Calculated properties

## InRuSc, (10-10) slab, about 11 Å thick (on the ordered crystal's own axes), with Si for the outermost In
hybrid DFT (HSE06) results
vacuum work function: 4.13 eV